We ran DFT-PBEsol on ordered AgSbTe0.5Se1.5 (I4/mmm) (remark: doubtful: the cell and its end members may not have kept one structure) and found that its energy relative to the composition-weighted average of AgSbTe2 and AgSbSe2 in their P4/mmm forms is -2.538 meV atom⁻¹.
When ordered AgSbTe1.5Se0.5 (I4/mmm) is calculated with DFT (LDA) (remark: doubtful: it includes the strain energy of another functional's geometry), the energy relative to the composition-weighted average of AgSbTe2 and AgSbSe2 in their P4/mmm forms is 5.557 meV atom⁻¹.
We ran DFT-PBEsol on AgSbSeTe (I-4m2) (remark: doubtful: the cell and its end members may not have kept one structure) and found that its energy relative to the composition-weighted average of AgSbTe2 and AgSbSe2 in their P4/mmm forms is 17.72 meV atom⁻¹.